r²SCAN+SOC gives CoAu2Cu3Sn6 (space group P3m1) a DOS near EF (about ±0.4 eV) of 0.415 states/eV per atom. HSE gives SrAlSi2 (space group P-3m1) a DOS near EF (about ±0.4 eV) of 0.135 states/eV per atom. LDA gives Si-site In in YAu2Si2 (space group I4/mmm) (substituted fraction x = 1/10) (remark: doubtful: it includes the strain energy of another functional's geometry) a substitution energy of 0.76 eV. HSE gives a (11-20) slab of Rb3OI (space group P63/mmc) (15.4 Å thick) a ⟨dNN⟩ of 2.885 angstrom, a height difference between the highest and lowest nuclei in the film of 15.05 angstrom and a shortest interatomic distance d_min of 2.612 angstrom. r²SCAN gives Mg2Zr5ScRu4 (space group I4/mmm) a mean atomic volume of 18.6 Å^3/atom. GGA-PBEsol predicts that a (11-20) slab of TlCdInBr6 (space group P312) (10.5 Å thick) has a VBM depth below vacuum of 6.89 eV. GGA-PBEsol gives a neutral Pt-site vacancy (13-fold site) in Pt2PdGe (space group Fmmm) (simulation box of 32 atoms) a DOS near EF (about ±0.4 eV) of 0.373 states/eV per atom. r²SCAN+SOC predicts that La2Pd4AgSb3 (space group P-4m2) has a DOS near EF (about ±0.4 eV) of 0.397 states/eV per atom. LAK predicts that Ge-site Sn in Ge2As2Te5 (space group P-3m1) (substituted fraction x = 1/8) has a calculated largest spacing between adjacent energy levels near the Fermi level of 0.217 eV and a calculated HOMO-LUMO energy gap ΔEHL of 0.217 eV. r²SCAN predicts that a (11-20) slab of LaTaSi3 (space group P63/mmc) (9.3 Å thick) has a surface formation energy of 1.73 J m-2. HSE gives FePd4Ni7 (space group P2/m) a DOS near EF (about ±0.4 eV) of 0.328 states/eV per atom, a near-EF spin polarization of -32.71 % and a maximum spin magnetic moment on a single atom of 3.630 μ_B. HSE gives a neutral Te interstitial in Cd4SSe2Te (space group Amm2) (32-atom cell) a maximum host-atom displacement of 0.879 angstrom. GGA-PBEsol predicts that Sb-site Sn (3-fold site) in Ra3Mg2Sb4 (space group C2/m) (substituted fraction x = 1/16) has a substitution energy of 1.39 eV. GGA-PBEsol predicts that MnFe4Pt3Ni4 (space group Pmmm) has a DOS near EF (about ±0.4 eV) of 0.963 states/eV per atom, a near-EF spin polarization of -27.30 % and a maximum spin magnetic moment on a single atom of 3.087 μ_B. r²SCAN+SOC gives a neutral Al-site vacancy (site 3 of 3) in La2Au3GaAl4 (space group P-4m2) (simulation box of 30 atoms) a DOS near EF (about ±0.4 eV) of 0.478 states/eV per atom. PET-OMat-S (machine-learned potential) predicts that the (100) surface of CaMgCu (space group P4/nmm) (16.9 Å film) has a surface formation energy of 0.67 J m-2.